Task: estimate the HISS result for an O vacancy with added H near the interface of amorphous ZrO2 on amorphous Al2O3 (0.1 Å into the amorphous Al2O3 from interface 1) (remark: one site in one model; the passivant doesn't stay bonded at the defect; includes a wider rearrangement of the stack; its depth differs with its charge; the same calculation in HSE06 missed its lab check).
Answer: ε(+3/+1) − E_VBM, a-ZrO2 3.92 eV